| Crystal | Symmetry | Case | Method | Remark | Result | measured |
|---|---|---|---|---|---|---|
| KCuPdS5 | P21/m | - | HSE | - | calculated smallest direct gap 2.08 eV | - |
| Pd5InSi | P4/mmm | (112) surface, slab: large | BEEF-vdW, on RPBE's structures | - | energy of adsorption E_ad of hydrogen at the BEEF-vdW level -0.31 eV; energy of adsorption E_ad of sulfur at the BEEF-vdW level -0.97 eV; difference in adsorption energies ΔE_ads(H) − ΔE_ads(S) at the BEEF-vdW level 0.67 eV | - |
| monoclinic BeLiN | P2₁/c | hydrogen interstitial | the study of a defect in HSE06 (with r²SCAN+rVV10's lattice and size correction) | - | HSE06 defect acceptor level above the VBM 2.38 eV; ionisation energy of the defect's deepest level with respect to the nearer band edge (HSE06) 1.53 eV; depth of the hydrogen interstitial donor level below the conduction band edge, from HSE06 1.53 eV; HSE06 formation energy of H_i⁺ at the VBM (H₂ gas reference) -0.64 eV | - |
| tetragonal MnO₇Rb₂V₂ | P4₂/mnm | - | r²SCAN+U | - | ρ 3.34 g/cc; E_hull (compound itself excluded from the hull) -13 meV per atom | - |
| monoclinic Cu₂HgSe₂SiTe₂(101) slab | C2 | - | r²SCAN+rVV10 | - | semilocal ionization energy 4.99 eV; CBM depth below vacuum (semi-local functional) 4.62 eV | - |
| Th3Pd5-type Er₃Si₅ | - | - | r²SCAN | - | enthalpy of formation -0.70 eV/atom | - |
| orthorhombic CdGeIn₂N₄(210) slab | Pmn2₁ | - | r²SCAN | - | surface energy per unit area 1.53 J m-2 | - |
| tetragonal BaCN₂ | - | - | HSE | - | enthalpy of formation -0.80 eV/atom | BaCN2 (phase not stated): formation enthalpy = -63.6 kcal/mol (298 K) |
| B2 RuTa | - | - | r²SCAN | - | ρ 14.84 g/cc; E_coh 7.46 eV/atom; density of states at the Fermi energy 0.993 per eV per atom | RuTa (L1_0, P4/mmm): density = 14.83 g/cm³ |
| Eu2PBr2 | P-3m1 | - | r²SCAN+rVV10 | the magnetic order is undecided | total magnetic moment per atom 2.60 μB per atom | - |
| monoclinic As₃Ga₅Te₃ | Cm | - | HSE | - | calculated smallest direct gap 0.86 eV | - |
| triclinic Mo₇RhSe₁₆ | P1 | - | r²SCAN+rVV10 | - | average volume per atom 20.8 Å³/atom | - |
| monoclinic In₂Pd₅Pt₅(101̄) slab | C2/m | - | r²SCAN | - | surface energy per unit area 1.64 J m-2 | - |
| Cu2IrGa | P4/mmm | (111) surface | the study of adsorption in BEEF-vdW (on RPBE's structures) | - | BEEF-vdW uncertainty in the adsorption energy of OH 0.20 eV; BEEF-vdW error estimate for E_ads(Cl) 0.12 eV; BEEF-vdW ensemble uncertainty in the adsorption energy difference between Cl and OH 0.19 eV | - |
| orthorhombic PdPt₁₅Se₁₆ | Fmmm | - | r²SCAN | - | average volume per atom 21.7 Å³/atom | - |
| hexagonal Co₃FeNi₃ | P6₃/m | - | r²SCAN | - | compression modulus 217 GPa | - |